Computed values

crystal  symmetry  theory  result
Pd5Au4Zn  P4/mmm  r²SCAN  first-neighbor distance r(Pd–Zn) 2.58 Å; first-neighbor distance r(Pd–Au) 2.81 Å
C13H11BrF3NO4  P-1  r2SCAN+rVV10  first-neighbor distance r(H–O) 1.00 Å; first-neighbor distance r(C–H) 1.08 Å; first-neighbor distance r(C–O) 1.21 Å; first-neighbor distance r(C–N) 1.28 Å; first-neighbor distance r(C–F) 1.34 Å; nearest-neighbour C–C distance 1.38 Å
Y8RuIn2  C2/m  r²SCAN  first-neighbor distance r(Y–Ru) 2.72 Å; first-neighbor distance r(Y–In) 3.14 Å
Ba8SrAu4  C2/m  r²SCAN  first-neighbor distance r(Ba–Au) 3.26 Å; first-neighbor distance r(Ba–Sr) 4.72 Å